We ran r2SCAN+rVV10 on RuO4 on GaN(0001) terminated by a 3:1 mix of NH2 and NH3 on the top Ga atoms (coverage 0.95 per nm², intact) (remark: the gap nearly closes, so it's sensitive to the cell and method; the slab has an unscreened polarization field) and found that its shortest nonbonded distance from adsorbate Ru to surface N is 3.18 Å and its largest change in Ru-O bond length on adsorption is 0.008 Å.